formula  space group  functional  bulk modulus [GPa]
Be10Mn3O16  P2/m  r²SCAN+U  219